aqueous-phase reaction SiH₂(OH)-Si(SiH₃)(GeH₃)₂ + OH⁻ (Si–Si cleavage, SiGe cluster model), with 3 extra water molecules treated explicitly, 1 mol L⁻¹ etchant, direct pathway involving no adduct by r²SCAN-D4/SMD//B3LYP-D4 (remark: this method missed its lab check) => overall free-energy barrier ΔG‡ (25 °C, largest climb from the reactants or any earlier minimum) 67.6 kJ mol⁻¹, log10 k (Eyring, per bond, k in s⁻¹, 25 °C, 1 M etchant) 0.9
Si–O bond cleavage in Si(OSiH₃)₂(OH)-OSiH₃ (a cluster model of SiO₂) by H₂F₃⁻ in aqueous solution, associative pathway, 3 additional explicit waters, etchant concentration 1 mol/L by LC-ωPBE-D3(BJ)/SMD//B3LYP-D4 (remark: this method missed its lab check) => overall free-energy barrier ΔG‡ (25 °C, largest climb from the reactants or any earlier minimum) 55.6 kJ mol⁻¹, log10 k (Eyring, per bond, k in s⁻¹, 25 °C, 1 M etchant) 3.1
the aqueous cleavage of the Si-O bond of Si(OSiH3)3-OSiH3 (a cluster model of SiO2) by HF, 3 further explicit waters, etchant at 1 mol/L, associative path by LC-ωPBE-D3(BJ)/SMD//B3LYP-D4 (remark: this method missed its lab check) => overall free-energy barrier ΔG‡ (25 °C, largest climb from the reactants or any earlier minimum) 68.8 kJ mol⁻¹, log10 k (Eyring, per bond, k in s⁻¹, 25 °C, 1 M etchant) 0.7
cleavage of the Ge-H bond in GeH₃-H by aqueous F⁻, with 3 extra water molecules treated explicitly, 1 mol L⁻¹ etchant, direct pathway involving no adduct by DLPNO-CCSD(T)/CBS//B3LYP-D4 plus ωB97M-V/SMD solvation (remark: this method missed its lab check; ωB97M-V's barriers for Ge and SiGe are far above those from measured etch rates) => overall free-energy barrier ΔG‡ (25 °C, largest climb from the reactants or any earlier minimum) 185.4 kJ mol⁻¹, log10 k (Eyring, per bond, k in s⁻¹, 25 °C, 1 M etchant) -19.7
Si–Sn bond cleavage in SiH₃-SnH₃ (a cluster model of SiGeSn) by HF₂⁻ in aqueous solution, associative pathway, 3 additional explicit waters, etchant concentration 1 mol/L by LC-ωPBE-D3(BJ)/SMD//B3LYP-D4 (remark: this method missed its lab check) => overall free-energy barrier ΔG‡ (25 °C, largest climb from the reactants or any earlier minimum) 72.8 kJ mol⁻¹, log10 k (Eyring, per bond, k in s⁻¹, 25 °C, 1 M etchant) 0.0
the aqueous cleavage of the Si-Ge bond of SiH2(OH)-Ge(GeH3)3 (a cluster model of SiGe) by HF, 3 further explicit waters, etchant at 1 mol/L, associative path by LC-ωPBE-D3(BJ)/SMD//B3LYP-D4 (remark: this method missed its lab check; ωB97M-V's barriers for Ge and SiGe are far above those from measured etch rates) => overall free-energy barrier ΔG‡ (25 °C, largest climb from the reactants or any earlier minimum) 72.2 kJ mol⁻¹, log10 k (Eyring, per bond, k in s⁻¹, 25 °C, 1 M etchant) 0.1
aqueous cleavage of the Sn-O bond of Sn(CH3)(OH)2-OSn(OH)2CH3 (a cluster model of a tin-oxo resist) by HO2⁻ (keeping its O-O bond), 3 extra explicit H2O, [etchant] = 1 M, incoming ligand coordinates to the metal first by PBE0-D3(BJ)/SMD//B3LYP-D4 (remark: this method missed its lab check; rough, as its top isn't a saddle; the metal has fewer neighbors than in many solids, so may react far more easily than its film; the metal may hold too few waters; ωB97M-V's barriers on metals are below measured ones; forms with a further bridge, which can be much lower, were left out) => overall free-energy barrier ΔG‡ (25 °C, largest climb from the reactants or any earlier minimum) 30.9 kJ mol⁻¹, log10 k (Eyring, per bond, k in s⁻¹, 25 °C, 1 M etchant) 7.4
Si–N bond cleavage in Si(OH)₃-N(SiH₃)₂ (a silicon nitride cluster model) by HF₂⁻ with NH₄⁺ in aqueous solution, 3 more waters included explicitly, 1 mol dm⁻³ etchant with its components already associated, proceeds associatively, not by the lowest path found by LC-ωPBE-D3(BJ)/SMD//B3LYP-D4 (remark: this method missed its lab check; ωB97M-V's Si-N barriers are far below those from measured etch rates) => overall free-energy barrier ΔG‡ (25 °C, largest climb from the reactants or any earlier minimum) 74.9 kJ mol⁻¹
aqueous cleavage of the Si-O bond of Si(CH(CH3)2)(OH)2-OSiH3 (a cluster model of a low-k film or a silane's monolayer) by HF with H3O⁺, 3 further explicit waters, etchant at 1 mol/L, its parts already together, a second alternative to the lowest path found, associative path by LC-ωPBE-D3(BJ)/SMD//B3LYP-D4 (remark: this method missed its lab check; a structure keeps a stray imaginary mode) => overall free-energy barrier ΔG‡ (25 °C, largest climb from the reactants or any earlier minimum) 79.4 kJ mol⁻¹
aqueous cleavage of the Ge-S bond of Ge(OH)3-SGeH3 (a cluster model of sulfur-passivated germanium) by OH⁻, associative pathway, 3 additional explicit waters, etchant concentration 1 mol/L by PBE0-D3(BJ)/SMD//B3LYP-D4 (remark: this method missed its lab check) => overall free-energy barrier ΔG‡ (25 °C, largest climb from the reactants or any earlier minimum) 48.8 kJ mol⁻¹, log10 k (Eyring, per bond, k in s⁻¹, 25 °C, 1 M etchant) 4.2
aqueous-phase reaction of two molecules of HF with the low-k SiCOH model cluster SiF₃–CH₃ that breaks the Si–C bond, microsolvated by 3 additional H2O, c(preassociated etchant) = 1 mol/L, associative path by ωB97M-V/C-PCM//B3LYP-D4 (remark: this method missed its lab check) => overall free-energy barrier ΔG‡ (25 °C, largest climb from the reactants or any earlier minimum) 154.6 kJ mol⁻¹, log10 of the Eyring rate constant per bond (s⁻¹) at 25 °C and 1 M preassociated etchant -14.3
breaking of the Si-O bond in a cluster model of SiO₂, Si(OH)₃-OSi(OH)₃, on reaction with F⁻ in the aqueous phase, no further explicit waters, etchant at 1 mol/L, associative path by ωB97M-V/SMD//B3LYP-D4 (remark: this method missed its lab check; with so few waters the separated reactants lie too high, so the etchant seems too reactive) => overall free-energy barrier ΔG‡ (25 °C, largest climb from the reactants or any earlier minimum) 39.7 kJ mol⁻¹, log10 k (Eyring, per bond, k in s⁻¹, 25 °C, 1 M etchant) 5.8